[AM05] Ru1 Si2 Y1 Zn1 [I-4m2, no. 119]: average volume per atom = 16 Å³ per atom